First-principles data

With rVV10, we obtain for TiZrTaS₆ in P3m1 a minimum optical phonon frequency ω_min at the Γ point (imaginary modes negative) of 25.02 1/cm.
With DFT-HSE06, we obtain for Sc2SbBi in P63/mmc (at 2 GPa) a theoretical energy gap of 0.00 eV.